Computed values

When monoclinic La4CNF2 [P2/m] is calculated with DFT (r2SCAN), the shear modulus is 45.3 GPa, the Young's modulus is 116 GPa, the Poisson ratio is 0.27, the density is 6.79 g/cm³, the hydrostatic bulk modulus is 83.7 GPa and the universal anisotropy index is 0.65.
We ran DFT (r2SCAN) on orthorhombic AlMo12Ge3 [Pmmm] and found that its mean interband ε2 from 800 to 2500 nm is 41.